{"formula": "LaMg5Sc4", "sg": "P4/mmm", "xc": "r2SCAN", "ħω_p [eV]": 2.67, "root-mean-square Fermi velocity [×10⁵ m/s]": 2.75, "ρ0 × λ [×10⁻¹⁶ Ω m²]": 21.5, "smallest principal plasma frequency [eV]": 2.35, "max. plasma freq. [eV]": 2.82, "resistivity × MFP along the best axis [×10⁻¹⁶ Ω m²]": 19.4}
{"formula": "C14H15N3O4", "sg": "P-1", "xc": "r²SCAN+rVV10", "me* (DOS) [m0]": 3.2, "effective conduction band density of states (300 K) [cm⁻³]": 1.4e+20, "energy separation to the next conduction band [eV]": 0.19, "valence-band hole effective mass [m0]": 2.1, "mh* (DOS) [m0]": 5.8, "effective density of states at the valence band edge at room temperature [cm⁻³]": 3.5e+20}